Calculated properties

r²SCAN+D3(BJ)-ATM run on La2Cu3Ga (space group Fmmm, orthorhombic), palladium at the copper position (site 2 of 2), 16.7% Pd finished: density of states within about 0.4 eV of the Fermi level = 0.728 states/eV per atom
HISS run on V5W4Ru, (101) film, about 9 Å thick ({510} on the underlying cubic axes), with Nb for the outermost V finished: calculated band gap = 0.00 eV
HSE run on Nb4AlC2 (space group Cmcm, orthorhombic), germanium at the aluminum position, 1 in 4 finished: density of states within about 0.4 eV of the Fermi level = 0.325 states/eV per atom
HISS run on Y4N2S2Se (space group C2/m, monoclinic), (010) facet, 7.6 Å film finished: calculated smallest direct gap = 2.977 eV
HSE run on Sr2Sn2Bi (space group Cmmm, orthorhombic), (110) facet, 4.4 Å film (remark: doubtful: it includes the strain energy of another functional's geometry) finished: surface energy = 0.61 J/m2
WC run on K2MoO3S (space group C2/m, monoclinic), neutral sulfur vacancy, 28-atom cell, from the pure elements (remark: doubtful: it includes the strain energy of another functional's geometry) finished: formation energy = 3.27 eV
HISS+SOC run on ordered Ga0.5Al0.5Sb (space group I-42d, tetragonal), (110) facet, 17.4 Å film finished: calculated smallest direct gap = 1.555 eV
r²SCAN run on Ta3W4Mo (space group P4/mmm, tetragonal), (110) facet, 4.5 Å film finished: mean distance to the nearest neighbour = 2.629 Å, distance between the film's outermost nuclei = 2.199 Å, shortest distance between two atoms = 2.555 Å
rev-vdW-DF2 run on α-phosphorus(V) nitride (space group C2/c, monoclinic), germanium at the phosphorus position (site 1 of 2), 1 in 12 (remark: doubtful: the moment doesn't fit the electron count, so bands are partly filled on this k-mesh) finished: net spin moment of the cell = 0.874 μB, largest spin moment on one atom = 0.157 μB
N12 run on Sc9Ga3O2 (space group P-3m1, trigonal) finished: density of states within about 0.4 eV of the Fermi level = 0.880 states/eV per atom
GGA-PBEsol run on ScNbCo2Sb2 (space group Pmn21, orthorhombic), (010) facet, 8.4 Å film finished: surface energy = 2.12 J/m2
DD-RSH-CAM run on CdZn2S3 (space group Cm, monoclinic), indium at the cadmium position (site 2 of 2), 1 in 6 finished: calculated widest gap near the Fermi level = 2.175 eV, largest spin moment on one atom = 0.173 μB
GGA-PBEsol run on MgCdSeTe (space group R3m) finished: elastic Debye temperature = 184.7 K
GGA-PBEsol run on ScPb2BiO6 (space group P21/c, monoclinic), neutral lead vacancy, 40-atom cell finished: mean outward shift of the defect site's first shell of neighbours = 0.197 Å, largest shift of a host atom = 0.382 Å
MACE-MPA-0+D3(BJ) (machine-learned potential) run on ordered HfS1.6Se0.4 (space group P3m1, trigonal), neutral antisite selenium on the sulfur sublattice (site 8 of 8), 45-atom cell, from the pure elements finished: formation energy = 0.40 eV
HSE run on Sc2Co3Si (space group P63/mmc, hexagonal), (10-10) facet, 12.9 Å film finished: density of states within about 0.2 eV of the Fermi level = 0.534 states/eV per atom
GGA-PBEsol run on La2Pd4AuSb3 (space group C222, orthorhombic), copper at the palladium position (site 2 of 3), 1 in 12 finished: substitution energy = 0.77 eV
rMS-RPBEl run on Ta8AgAu3 (space group P1, triclinic) finished: density of states within about 0.4 eV of the Fermi level = 0.787 states/eV per atom
r²SCAN run on SrCoZnP (space group P4/nmm, tetragonal), (101) facet, 10.6 Å film finished: work function = 3.31 eV
HSE12s run on Cr4VTe8 (space group P-3m1) finished: largest spin moment on one atom = 3.505 μB
r²SCAN+D3(BJ)-ATM run on Cu2HfSe3 (space group P21/m, monoclinic) (remark: doubtful) finished: hole mass (harmonic mean over directions) = 0.785 m_e
LDA run on CdZn3S3Se (space group Pmm2, orthorhombic), neutral zinc vacancy (site 3 of 3), 32-atom cell (remark: doubtful: the moment doesn't fit the electron count, so bands are partly filled on this k-mesh) finished: net spin moment of the cell = 0.753 μB, largest spin moment on one atom = 0.088 μB
optB88-vdW run on Pd3CuZn2 (space group P4/mmm, tetragonal), neutral antisite zinc on the palladium sublattice (next to 4 Cu, 6 Pd and 4 Zn), 24-atom cell, from the pure elements (remark: doubtful: it includes the strain energy of another functional's geometry) finished: formation energy = 0.80 eV
r²SCAN+rVV10 run on Ca2LaAlN (space group P4/mmm, tetragonal), neutral antisite lanthanum on the aluminum sublattice, 30-atom cell finished: density of states within about 0.4 eV of the Fermi level = 0.593 states/eV per atom
r²SCAN run on CsTlTeSe2 (space group C2/m, monoclinic), (010) facet, 10.7 Å film finished: mean distance to the nearest neighbour = 2.895 Å, distance between the film's outermost nuclei = 8.934 Å, shortest distance between two atoms = 2.546 Å
MACE-MPA-0 (machine-learned potential) run on La2Cu4GeSbP2 (space group I212121) finished: volume = 18.5 Å³/atom
GGA-PBEsol run on D019 WIr3, (10-10) facet, 19.0 Å film finished: surface energy = 3.40 J/m2
r²SCAN run on MnCu4S5 (space group I-4, tetragonal), (100) facet, 8.1 Å film finished: net magnetic moment = 0.10 μB/atom
GGA-PBEsol run on Ni5Hg (space group Cmmm) finished: lattice constant a = 3.632 Å, lattice constant b = 10.79 Å, lattice constant c = 3.623 Å, mean distance to the nearest neighbour = 2.465 Å, mean distance from Hg to its 12 nearest neighbours = 2.605 Å
rMS-RPBEl run on Ti6Ga2As (space group P-62m, hexagonal) (remark: doubtful: it includes the strain energy of another functional's geometry) finished: formation energy = -0.60 eV/atom
r²SCAN run on Sc4NiCu3 (space group P4/mmm), (110) surface, 4.5 Å film finished: mean distance to the nearest neighbour = 2.537 Å, distance between the film's outermost nuclei = 2.401 Å, shortest distance between two atoms = 2.475 Å
mBEEF run on CsVI3 (space group P63/mmc, hexagonal), (10-10) facet, 20.7 Å film (remark: not the ground state) finished: largest spin moment on one atom = 2.704 μB